First-principles data

At the DFT-r2SCAN level, a substitutional cadmium impurity at the titanium site (Cd_Ti) in orthorhombic perovskite BTO (1 in 8) shows a lattice parameter along the a axis of 4.033 Å, a unit-cell edge length b of 5.742 Å, a length of lattice vector c of 5.762 Å, an average bond length at the dopant site (6 nearest neighbors) of 2.206 Å and a relative change in volume per atom of 2.469 %. At the DFT-PBEsol level, a substitutional tungsten impurity at the antimony site (W_Sb) in Y6Sb2As3Te (space group #2) (1 in 6) shows a lattice parameter along the a axis of 4.120 Å, a unit-cell edge length b of 8.461 Å, a length of lattice vector c of 9.441 Å and a relative change in volume per atom of -1.117 %. According to DFT-r2SCAN, a substitutional bismuth impurity at the cadmium site (Bi_Cd) in stannite CCdTS (1 in 4) has a lattice parameter along the a axis of 5.650 Å, a length of lattice vector c of 10.91 Å, an average bond length at the dopant site (4 nearest neighbors) of 2.717 Å and a relative change in volume per atom of 2.664 %. At the DFT-r2SCAN level, a substitutional cadmium impurity at the indium site (Cd_In) (6-fold site) in LaPdIn4 (space group #11) (1 in 16) shows a lattice parameter along the a axis of 4.601 Å, a unit-cell edge length b of 7.330 Å, a length of lattice vector c of 8.845 Å, an average bond length at the dopant site (6 nearest neighbors) of 3.122 Å and a relative change in volume per atom of -0.370 %. According to DFT-r2SCAN, Al substituting for Sn in Ag2HgSnSe4 (space group Pmn21) (1 in 4) has a lattice parameter along the a axis of 8.346 Å, a unit-cell edge length b of 7.488 Å, a length of lattice vector c of 7.070 Å, an average bond length at the dopant site (4 nearest neighbors) of 2.404 Å and a relative change in volume per atom of -2.020 %. According to DFT-PBEsol, Ir substituting for Y in YB6 (space group Pm-3m) (1 in 4) has a lattice parameter along the a axis of 4.104 Å, an average bond length at the dopant site (24 nearest neighbors) of 3.038 Å and a relative change in volume per atom of 1.980 %. At the DFT-r2SCAN level, Ta substituting for Zn in ilmenite-type ZnSnO3 (space group R-3) (1 in 8) shows a lattice parameter along the a axis of 5.362 Å, a length of lattice vector c of 14.30 Å, an average bond length at the dopant site (6 nearest neighbors) of 2.005 Å and a relative change in volume per atom of 4.153 %. According to r2SCAN+rVV10, a substitutional nitrogen impurity at the selenium site (N_Se) (site 4 of 7) in TiSn3SSe7 (space group #156) (1 in 28) has a lattice parameter along the a axis of 3.735 Å, a length of lattice vector c of 24.54 Å, an average bond length at the dopant site (3 nearest neighbors) of 2.224 Å and a relative change in volume per atom of -0.980 %. At the DFT-r2SCAN level, Hf substituting for Zr (13-fold site) in Zr4MoIn3 (space group P4/mmm) (1 in 16) shows a lattice parameter along the a axis of 3.371 Å, a length of lattice vector c of 15.06 Å, an average bond length at the dopant site (13 nearest neighbors) of 3.090 Å and a relative change in volume per atom of -0.139 %. At the r2SCAN+D3(BJ) level, Sb4SSeTe4 (space group #160) shows a lattice parameter along the a axis of 4.173 Å and a length of lattice vector c of 60.00 Å. According to DFT-r2SCAN, Lu4CO3 (space group #221) has a lattice parameter along the a axis of 4.726 Å, a mass density of 11.95 g/cm³, a nearest-neighbor distance averaged over all atoms of 2.363 Å and an average distance d_avg from C to the 6 nearest atoms of 2.363 Å. According to DFT-PBEsol, Co2PtNi8 (space group #12) has a lattice parameter along the a axis of 12.71 Å, a unit-cell edge length b of 3.503 Å, a length of lattice vector c of 5.561 Å, a mass density of 10.87 g/cm³, a nearest-neighbor distance averaged over all atoms of 2.429 Å and a lattice parameter β (conventional cell) of 105.1 degrees. According to DFT-r2SCAN, a substitutional selenium impurity at the tellurium site (Se_Te) in Sc5Si2Te (space group #69) (1 in 4) has a lattice parameter along the a axis of 10.08 Å, a unit-cell edge length b of 10.08 Å, a length of lattice vector c of 12.87 Å, an average bond length at the dopant site (10 nearest neighbors) of 3.025 Å and a relative change in volume per atom of -1.415 %. According to DFT-PBEsol, a substitutional platinum impurity at the nickel site (Pt_Ni) in CoPd2Ni (space group #65) (1 in 8) has a lattice parameter along the a axis of 5.317 Å, a unit-cell edge length b of 7.278 Å, a length of lattice vector c of 2.652 Å, an average bond length at the dopant site (12 nearest neighbors) of 2.664 Å and a relative change in volume per atom of 1.274 %. According to DFT-r2SCAN, a substitutional silicon impurity at the arsenic site (Si_As) (next to 1 Al and 3 Ga) in Ga3Al2As3Sb2 (space group #8) (1 in 9) has a lattice parameter along the a axis of 13.77 Å, a unit-cell edge length b of 4.129 Å, a length of lattice vector c of 10.14 Å, an average bond length at the dopant site (4 nearest neighbors) of 2.421 Å and a relative change in volume per atom of -0.214 %. At the r2SCAN+rVV10 level, a substitutional titanium impurity at the tin site (Ti_Sn) (site 2 of 2) in NbMoSn2S8 (space group #25) (1 in 4) shows a lattice parameter along the a axis of 3.390 Å, a unit-cell edge length b of 12.16 Å, a length of lattice vector c of 6.018 Å, an average bond length at the dopant site (6 nearest neighbors) of 2.498 Å and a relative change in volume per atom of -2.736 %. At the DFT-PBEsol level, a substitutional germanium impurity at the silicon site (Ge_Si) in Co7Si (space group #225) (1 in 4) shows a lattice parameter along the a axis of 6.934 Å, an average bond length at the dopant site (12 nearest neighbors) of 2.483 Å and a relative change in volume per atom of 0.759 %. According to DFT-r2SCAN, Ga substituting for Pt in PdPtSn (space group P-62m) (1 in 9) has a lattice parameter along the a axis of 7.481 Å, a length of lattice vector c of 3.247 Å, an average bond length at the dopant site (12 nearest neighbors) of 2.873 Å and a relative change in volume per atom of 0.348 %. According to rVV10, BiInS3 (space group #8) has a lattice parameter along the a axis of 6.889 Å, a unit-cell edge length b of 3.981 Å, a length of lattice vector c of 9.380 Å, a mass density of 5.593 g/cm³, a nearest-neighbor distance averaged over all atoms of 2.707 Å and an average distance d_avg from S to the 3 nearest atoms of 2.737 Å. At the DFT-PBEsol level, a substitutional gadolinium impurity at the indium site (Gd_In) in indium monotelluride-II (1 in 16) shows a lattice parameter along the a axis of 6.187 Å, an average bond length at the dopant site (6 nearest neighbors) of 3.069 Å and a relative change in volume per atom of 1.460 %. According to DFT-HSE06, a substitutional arsenic impurity at the sulfur site (As_S) (site 2 of 3) in Mg6S5Se (space group #12) (1 in 20) has a lattice parameter along the a axis of 6.403 Å, a unit-cell edge length b of 11.17 Å, a length of lattice vector c of 6.472 Å, an average bond length at the dopant site (6 nearest neighbors) of 2.699 Å and a relative change in volume per atom of 0.949 %. At the DFT-r2SCAN level, Ba5SbP2 (space group #69) shows a lattice parameter along the a axis of 12.58 Å, a unit-cell edge length b of 12.58 Å and a length of lattice vector c of 15.41 Å. According to DFT-r2SCAN, Ba3YHf2O9 (space group #164) has a lattice parameter along the a axis of 6.018 Å and a length of lattice vector c of 7.386 Å. According to DFT-r2SCAN, Ta5Ru6Cu (space group Immm) has a lattice parameter along the a axis of 4.411 Å, a unit-cell edge length b of 6.258 Å and a length of lattice vector c of 13.21 Å.